r2SCAN-D4//ωB97X-D3(BJ) gives gaseous Ta(NtBu)Cl (name: (tert-butylimido)chlorotantalum) (remark: not checked against measurements) a vertical ionization energy of 7.00 eV, an adiabatic ionization energy of 6.77 eV, a vertical electron affinity of 1.31 eV, an adiabatic electron affinity of 1.46 eV and an anion vertical detachment energy of 1.74 eV. ωB97M(2)//PBE0-D3(BJ) gives the gas-phase reaction Mo(OiPr)4 → Mo(OH)(OiPr)3 + propene (remark: not checked against measurements; a ground state's spin is unsure) a reaction enthalpy at 298 K of 76.3 kJ/mol. LAK on r2SCAN geometries gives an O atom (bonded to 1 In, 2 Ga and 1 Zn at 2.01 to 2.15 Å) in amorphous oxide with a metal composition of In:Ga:Zn = 3:1:2 (pristine, quenched model 3) (remark: such values missed their lab check; a learned potential made the glass) a quadrupole coupling C_Q of ¹⁷O of -2.64 MHz. scalar-relativistic r2SCAN gives an isolated neutral Nb–Cs atom pair (lowest state found, classical two-body scattering using the repulsive portion of V(R), COM collision energy) (remark: not checked against measurements) a momentum-transfer cross section (at 100 eV) of 5.80 Å², a momentum-transfer cross section (at 300 eV) of 3.62 Å², a momentum-transfer cross section (at 1000 eV) of 1.95 Å² and a momentum-transfer cross section (at 3000 eV) of 1.05 Å². transition-state theory on ωB97M-V//r2SCAN+rVV10 predicts that the reaction [C4H12NSi]* + Mo(CO)6 → [C4H12NSi]Mo(CO)5* + CO at a full inhibitor layer of bis(dimethylamino)dimethylsilane (bound by SiMe2(NMe2)2 + H* → SiC4H12N* + C2H7N; 2.1 per nm²), less one molecule per cell, on amorphous SiO2 surface bearing 4.1 OH groups per nm² (surface cell area 1.45 nm², p = 10 Pa) (remark: not checked against measurements; an unconfirmed saddle; one patch of a glass that a learned potential made; the reference layer relaxed to a lower form; the slab has a lower form; with estimated vibrations) has a log10 of the rate constant of the reaction from the adsorbed state in s⁻¹ (250 °C) of -3.6. r2SCAN predicts that an O atom (bonded to 2 Ga and 2 Zn; 2.99 Å from the defect) at an O vacancy (charge 0; the missing O was bonded to 1 In, 2 Ga and 1 Zn; nearest metals Ga at 1.7 Å, Ga at 1.7 Å, Zn at 1.8 Å, In at 2.7 Å and Ga at 3.2 Å) in amorphous oxide with a metal composition of In:Ga:Zn = 1:3:6 (remark: such values missed their lab check; a learned potential made the glass; the sign means little, as η is near 1) has a quadrupole coupling C_Q of ¹⁷O of 2.84 MHz and a field-gradient asymmetry η of 0.94. HISS predicts that an interstitial Ru atom in monoclinic HfO2 (M_tot = 1 μ_B at q = -1, M_tot = 0 μ_B at q = -2) (remark: one charge is never the lowest (negative U); such values missed their lab check) has a vertical photoionization energy (electron release from charge -2) of 1.96 eV. vdW-DF2 predicts that adsorbed BCl3 on clean Pnma NiSi(010), with b the shortest cell edge (coverage 0.89 per nm², reacted: split into BCl2 (on Ni and Si) and Cl (on Si), 1 B-Cl bond opened) (remark: not checked against measurements; the thin slab distorts; the surface is metastable, as it has a lower form; other products may be lower) has a reactive adsorption energy from the gas (negative if exothermic) of -1.30 eV. HSE06//r2SCAN+rVV10 predicts that the reaction HBr(g) → Br(surface) + 1/2 H2(g) on silicon (100) surface, initially bare with p(2×2) buckled dimers, with 1.7 × 10¹⁴ Br atoms/cm² adsorbed (1.18 nm² surface cell) (remark: r2SCAN+rVV10 missed its lab check on metals) has a mean reaction energy (from zero up to this coverage) of -1.75 eV. transition-state theory on rev-vdW-DF2//r2SCAN+rVV10 gives the reaction SiMe2(nOct)(NMe2) → SiMe2(nOct)* + NMe2* (SiMe2(nOct)(NMe2) = (dimethylamino)dimethyl(octyl)silane) on bare Cu(111) (1.48 nm² cell, gas at 10 Pa) (remark: this method missed its lab check on sticking probabilities; crowded by its periodic images; with estimated vibrations) a log10 of the rate constant of the reaction from the adsorbed state in s⁻¹ (250 °C) of -5.1. r2SCAN on r2SCAN+rVV10 geometries predicts that the reaction P-O + H2O → P-OH + H-O of one molecule with one P-O bond in borophosphosilicate glass with three B and two P to 14 Si (modelled as Si28B6P4O75) (at one 1.56 Å bond picked as typical, with the attacked P bonded to 4 O, and the leaving O to 1 P and 1 Si at an angle of 147° to the bond) (remark: barely checked against measurements; the glass is a bond-switching model; other bonds change too; probably about 0.2 eV too low, to judge by coupled cluster on molecules; the highest of 2 saddles; the H passes by way of another atom; a higher saddle may lie on the way) has a transition-state energy (relative to the free gas and the empty glass) of 1.28 eV. r2SCAN gives an O vacancy near the interface of SiO2 deposited on the polar faces of GaN (SiO2/GaN interface #1 (Ga-polar, (0001)), 5.8 Å on the amorphous SiO2 side, bonded to 2 Si) (remark: one site in one model; includes a wider rearrangement of the stack; not converged with the cell's size; the same calculation in HSE06 missed its lab check) an effective correlation energy U (charge +1) of -1.40 eV. r2SCAN+rVV10//rev-vdW-DF2 predicts that AlCl2F* on Al/Ir-terminated IrAl(110) (remark: the same calculation in rev-vdW-DF2 missed its lab check) has an adsorption energy (negative if bound) of -2.50 eV and a formation energy (against Al(s), HCl(g), HF(g) and H2(g)) of -5.85 eV. ωB97X-D3(BJ) gives gaseous GeFI⁻ (doublet, anion of: fluoroiodogermylene) a Ge-F distance of 1.825 Å, a Ge-I distance of 2.699 Å and a F-Ge-I angle of 97 degrees. r2SCAN-D4//ωB97X-D3(BJ) gives Mo(C6H6)(CO)3 → Mo(C6H6)(CO)2 + CO (gas phase) (remark: not checked against measurements) a bond dissociation energy at 0 K of 2.46 eV. PBEsol on HSE06 geometries gives the model's only O atom bonded to one Ga, one Hf and one In in the amorphous InGaZnO4 in a stack of amorphous InGaZnO4 capped with amorphous HfO2 (remark: atoms' shifts narrowly missed their lab check; one small model of the interface) an initial-state O 1s binding-energy shift (relative to the mean line inside the amorphous InGaZnO4) of -0.64 eV.